Calculated properties

Compound; Symmetry; Case; Functional; Remark; Result
Ru(0001) (clean surface); -; "reaction [C5H6O2]H* + Hf(OtBu)4 → [C5H6O2]Hf(OtBu)3* + tBuOH (Hf(OtBu)4 = tetrakis(tert-butoxo)hafnium) at a full inhibitor layer of acetylacetone (enol) (bound by Hacac → C5H7O2* + ½ H2; 2.5 per nm²), less one molecule per cell,, 1.57 nm² cell"; rev-vdW-DF2//r2SCAN+rVV10; not checked against measurements; reaction energy with the products still adsorbed, referenced to the separated reactants -0.41 eV
diamond cubic Si; Fd-3m, No. 227; complex of substitutional aluminum and oxygen at an interstitial site, charge 0, spin 1/2, about Cs symmetry, nucleus: Al with 1 O at 1.69 Å and 3 Si at 2.39 to 2.55 Å, part of the defect, 2.55 Å from the atom with the most spin; HSE; "this charge is never the stable one; probably depends on the cell's size; sensitive to the k-mesh"; "e²qQ/h of ²⁷Al 15.4 MHz; η 0.11; site spin magnetisation (Voronoi-cell integration) 0.127 electrons; integrated s spin density inside the atomic PAW sphere -0.001 electrons; integrated p spin density inside the atomic PAW sphere 0.041 electrons; d-projected spin magnetization within the atom's PAW sphere 0.007 electrons"